Computed values

According to r2SCAN on r2SCAN+rVV10 geometries, a surface Ru atom (bonded to 9 Ru, and to F of the adsorbate; 1.2 Å below the adsorbate-free surface's top heavy atom; one of 4 alike) beside the adsorbed product of the step WF6 → WF5* + F* on Ru(0001), with a quarter layer of O in hcp hollows (2×2) (coverage 0.99 per nm²) (remark: the product may have lower forms) has an initial-state Bader charge of Ru (no core hole) of 0.20 e, a Bader charge on core-ionised Ru, counting the hole's positive charge of -0.10 e and a max–min spread in initial-state Ru 3d5/2 chemical shifts among like atoms of 0.17 eV.

At the r2SCAN on r2SCAN+rVV10 geometries level, a Ru atom (bonded to 4 O) of intact adsorbed RuO4 on clean InP(110) (coverage 0.68 per nm²) (remark: partly dissociated, with a bond stretched by over 18%; at best metastable, as a reacted form is lower; less sure, as electrons probably drifted into a level that the hole pulls down) shows a Bader charge on core-ionised Ru, counting the hole's positive charge of 1.18 e and a Bader electrons gained by the adsorbate upon core-hole creation (overestimates the charge transfer) of 0.77.